{"compound": "tetragonal AgInSe2", "system": "Cr_In, 1 in 8", "method": "hybrid DFT (HSE06)", "remark": "doubtful", "theoretical largest spacing between adjacent energy levels near the Fermi level [eV]": 0.413, "experiment": "undoped AgInSe2 (I-42d): band gap = 1.18 eV"}
{"compound": "YPb2SbO6", "space_group": "C2/m", "system": "Sc_Y, 1 in 4", "method": "DFT (r2SCAN)", "cell parameter a [angstrom]": 10.01, "b-axis lattice constant [angstrom]": 5.829, "unit-cell parameter c [angstrom]": 5.905, "mean dopant-site bond length (CN = 6) [angstrom]": 2.140, "ΔV/V (per-atom volumes) [%]": -1.727}
{"compound": "CaZnIn4(110) slab", "space_group": "Cmcm", "system": "13.0 Å film", "method": "HISS", "E_vac − EF [eV]": 3.69}
{"compound": "UOs2Si2", "space_group": "Fmmm", "system": "Bi substituting for Si, 1 in 16", "method": "DFT (r2SCAN)", "substitutional energy [eV]": 3.70}
{"compound": "GaAl4PSb4(100) slab", "space_group": "Imm2", "system": "4.3 Å film", "method": "DFT (r2SCAN)", "surface energy γ [J/m^2]": 0.53}
{"compound": "MoIrAl(100) slab", "space_group": "Imma", "system": "13.7 Å film", "method": "hybrid DFT (HSE06)", "E_vac − EF [eV]": 5.09}
{"compound": "AuSbTe(110) slab", "space_group": "C2/c", "system": "8.4 Å film", "method": "DFT-PBEsol", "E_vac − E_VBM [eV]": 4.80}
{"compound": "Ti2Co3Ir3", "space_group": "R-3m", "method": "SOGGA", "density of electronic states g(E) within roughly 0.4 eV on either side of the Fermi level [states/eV per atom]": 1.108, "modulus of rigidity (Hill average) [GPa]": 153.0, "E_VRH [GPa]": 390.0, "elastic stiffness constant C11 [GPa]": 546.2, "elastic stiffness constant C12 [GPa]": 184.8, "elastic stiffness constant C13 [GPa]": 142.4}
{"compound": "WRh(110) slab", "space_group": "P4/mmm", "system": "11.6 Å film", "method": "DFT-PBEsol", "E_vac − EF [eV]": 4.64}
{"compound": "Au5Ag", "space_group": "Cmmm", "method": "hybrid DFT (HSE06)", "theoretical VBM–CBM gap [eV]": 0.00}
{"compound": "MgCu2SiTe2S2", "space_group": "Pmn2_1", "method": "DFT (r2SCAN)", "enthalpy of formation [eV atom⁻¹]": -0.55}
{"compound": "TaNb2VN4", "space_group": "P3m1", "system": "v_Nb^{×} (site 2 of 2), 32-atom cell, from the pure elements", "method": "hybrid DFT (HSE06)", "remark": "doubtful: it includes the strain energy of another functional's geometry", "defect formation enthalpy ΔHf [eV]": 4.71}
{"compound": "Ag2In5", "space_group": "I4/mmm", "system": "Cd_In (site 2 of 3), 1 in 25", "method": "PET-MAD-S 1.6 (machine-learned potential)", "substitutional energy [eV]": -0.05}
{"compound": "LiFeSiO4", "space_group": "Pc", "method": "DFT-PBEsol", "maximum atom-resolved spin moment [μB]": 3.712}
{"compound": "HfPtGe", "space_group": "Pnma", "system": "(001) surface, 11.5 Å film", "method": "hybrid DFT (HSE06)", "E_vac − EF [eV]": 4.21}
{"compound": "Ag3O4", "space_group": "P2_1/c", "method": "DFT-PBEsol", "remark": "doubtful: two programs disagree under PBEsol", "enthalpy of formation [eV atom⁻¹]": -0.12}
{"compound": "GdInO3(100) slab", "space_group": "Pnma", "system": "8.8 Å film", "method": "hybrid DFT (HSE06)", "maximum atom-resolved spin moment [μB]": 6.926}
{"compound": "TaW4Mo5", "space_group": "P4/mmm", "system": "(110) surface, 8.9 Å film", "method": "DFT (r2SCAN)", "surface energy γ [J/m^2]": 3.20}
{"compound": "Rb2NbO3F", "system": "thin film exposing the (100) face, about 10 Å thick, with Cs for the outermost Rb", "method": "HSEsol", "E_vac − E_VBM [eV]": 4.55}
{"compound": "Sc2In2S", "space_group": "R-3m", "method": "PET-MAD-S 1.6 (machine-learned potential)", "B0 [GPa]": 64}
{"compound": "BaZn2Ga6", "space_group": "P4/mmm", "system": "Ge_Ga (10-fold site), 1 in 24", "method": "DFT-PBEsol", "density of electronic states g(E) within roughly 0.4 eV on either side of the Fermi level [states/eV per atom]": 0.331}
{"compound": "Ba2AgO4", "space_group": "I4/mmm", "method": "r2SCAN-L", "density of electronic states g(E) within roughly 0.2 eV on either side of the Fermi level [states/eV per atom]": 0.222}
{"compound": "Sn2S3Se", "space_group": "C2/m", "system": "free-standing 2D crystal, 1 layer", "method": "HSE06+D3", "mean nearest-neighbour (NN) spacing [angstrom]": 2.579, "thickness d from the bottommost to the topmost atom [angstrom]": 3.322, "cell parameter a [angstrom]": 3.691, "b-axis lattice constant [angstrom]": 12.76}
{"compound": "RhIn2", "space_group": "P4/mmm", "system": "Ru_Rh, 1 in 8", "method": "MACE-MPA-0 (machine-learned potential)", "substitutional energy [eV]": 0.66}
{"compound": "Ti3TaAl2C2", "space_group": "P3m1", "system": "Hf substituting for Ti (site 2 of 3), 1 in 12", "method": "PET-MAD-S 1.6 (machine-learned potential)", "substitutional energy [eV]": 0.24}
{"compound": "RbTlCdSe2", "space_group": "C2/m", "system": "As_Se (3-fold site), 1 in 12", "method": "DFT (r2SCAN)", "b-axis lattice constant [angstrom]": 4.469, "mean dopant-site bond length (CN = 3) [angstrom]": 2.728}
{"compound": "MgAg6Bi", "space_group": "P-6m2", "system": "Bi_Ag^{×} (site 2 of 2), 24-atom cell", "method": "TPSS", "density of electronic states g(E) within roughly 0.4 eV on either side of the Fermi level [states/eV per atom]": 0.308}
{"compound": "Au2Cu2Sn", "space_group": "I4mm", "method": "DFT (LDA)", "density of electronic states g(E) within roughly 0.4 eV on either side of the Fermi level [states/eV per atom]": 0.288}
{"compound": "thortveitite-type Y2Si2O7", "system": "W_Si, 1 in 6", "method": "optB88-vdW", "total spin magnetic moment of the cell [μB]": 2, "maximum atom-resolved spin moment [μB]": 1.369}
{"compound": "Pt4Ni3Sn(100) slab", "space_group": "I4/mmm", "system": "9.7 Å film", "method": "DFT (r2SCAN)", "remark": "doubtful", "E_vac − EF [eV]": 4.94}
{"compound": "cubic CsK2Sb", "method": "DFT (r2SCAN)", "V/N [Å³/atom]": 40.4}
{"compound": "Sr2Pt4GaAl3", "space_group": "P-4m2", "system": "neutral Pt vacancy (site 2 of 3), 30-atom cell", "method": "WC", "density of electronic states g(E) within roughly 0.4 eV on either side of the Fermi level [states/eV per atom]": 0.469}